{"formula": "decomposition of adsorbed CH2C to adsorbed CH2 and adsorbed atomic carbon on the Ru(10-15) surface", "xc": "harmonic transition-state theory on optB88-vdW//rev-vdW-DF2", "remark": "the same calculation in rev-vdW-DF2 missed its lab check on barriers", "log10 of the forward rate constant in s⁻¹ (200 °C)": -0.1, "log10 of the forward rate constant in s⁻¹ (300 °C)": 2.2, "log10 of the forward rate constant in s⁻¹ (400 °C)": 3.9, "log10 of the backward rate constant in s⁻¹ (300 °C, per site at unit coverages)": 4.6}
{"formula": "reaction Mo((CH3)3CN)2(N(CH3)2)2* + O* → Mo((CH3)3CN)2(CH3NCH2)(N(CH3)2)* + OH* on Mo(110) precovered with 4.6 O per nm²", "case": "1.75 nm² cell", "xc": "harmonic transition-state theory on optB88-vdW//rev-vdW-DF2", "remark": "the same calculation in rev-vdW-DF2 missed its lab check on clean surfaces' barriers; may be too fast, as any rise to the separated fragments isn't counted", "log10 of the forward rate constant in s⁻¹ (200 °C, per site at unit coverages)": -4.3, "log10 of the forward rate constant in s⁻¹ (300 °C, per site at unit coverages)": -1.4, "log10 of the forward rate constant in s⁻¹ (400 °C, per site at unit coverages)": 0.7}